First-principles data

With DFT-r2SCAN, we obtain for Er₂Ru₃AuSn₂ in P-4m2 a density of electronic states g(E) within roughly 0.4 eV on either side of the Fermi level of 0.423 states/eV per atom, a spin polarization around the Fermi energy of -19.45 %, a largest on-site spin moment of 2.975 μ_B and an alloy formation enthalpy from the Fm-3m parent compounds ErAu₂Sn and ErRu₂Sn of 30.28 meV/atom.